Calculated properties

| compound | system | theory | In–P_LG distance (LG: leaving group) [Å] | absolute value of the imaginary frequency [cm-1] |
|---|---|---|---|---|
| In(OH)2(H2O)-PH2 cluster model of InP at the second transition state of indium–phosphorus bond scission by OH⁻ in aqueous medium | 2 further explicit waters, etchant at 1 mol/L, hydrolysis; at this point: H transfer | B3LYP-D4/C-PCM | 4.181 | 1212 |